Simulation summary

Q: What does TASK give for B_C + H near the 4H-SiC/SiO2 interface (polar faces) (depth 3.8 Å in the 4H-SiC, SiO2 on Si-face (0001), interface 1) (remark: one site in one model; shallow levels aren't counted; the passivant doesn't stay bonded at the defect)?
A: The trap charge state in equilibrium with EF at Ev of 4H-SiC is 0.00 e and the most stable charge state when EF lies at the CBM of 4H-SiC is -2 e.